DFT results

Q: What does SevenNet-0 (machine-learned potential) give for rhombohedral indium scandium oxide InScO3 (space group R3c, #161) (remark: without LO-TO splitting)?
A: The top zone-centre optical mode is 599 cm⁻¹.

Task: estimate the PET-OMat-S (machine-learned potential) result for In2PSb (space group R3m).
Answer: formation energy per atom -0.12 eV atom⁻¹

Q: What does HSE06@PBE give for rhombohedral aluminum gallium tungsten oxide Al3Ga3WO12 (space group R3, #146)?
A: The calculated smallest valence-to-conduction band gap at the same k-point is 4.898 eV.

Q: What does LAK give for hexagonal tungsten molybdenum nitride WMoN2 (space group P-6m2, #187) (P-6m2-ordered, unlike-pair fraction 62%) (remark: doubtful: it includes the strain energy of another functional's geometry)?
A: The energy per atom referenced to the P-6m2-ordered phase with 25% unlike pairs is 9.907 meV per atom.